Crystal  Space group  System  Functional  Remark  Result
ordered Hf0.25Zr0.75O2  No. 47  at 3 GPa  optB88-vdW  -  me* 0.82 m_e
ordered Ge0.25Si0.75C  No. 160  at 15 GPa  PET-OMAD-S (machine-learned potential)  -  volume per atom 10.2 A^3/atom
RuNi2Cd  Fm-3m  -  GGA-PBEsol  -  mass per unit volume 10.34 g/cm^3; ⟨dNN⟩ 2.584 Å; cell length a 5.967 Å; avg. NN distance at the Cd site (8 neighbors) 2.584 Å
melonite (nickel ditelluride)  -  uniaxial [0001] strain of -3%  DFT-LDA  without LO-TO splitting  highest phonon wavenumber at q = 0 (without LO–TO splitting) 227 cm⁻¹
Cr3CoS4Br4  -  two-dimensional (2D) nanosheet, uniaxial strain εxx = +1.2%, x ∥ shortest lattice vector  PBE+U  -  highest spin moment of any atom 3.108 μ_B
InAl2Sb3  No. 156  uniaxial [1-100] strain of +1.5%  GGA-PBE  -  energy difference ΔE with respect to the unstrained lattice 1.497 meV/atom; σ_uniaxial (tensile > 0) 0.997 GPa
ThP2  P4/nmm  on the lattice of ThAs2  r²SCAN  -  computed energy band gap 0.00 eV
RuGe2  Cmce  +2% biaxial strain in the (001) plane  r²SCAN  -  maximum first-shell Ge–neighbour separation r_max 3.119 Å; strain perpendicular to the (001) plane -2.671 %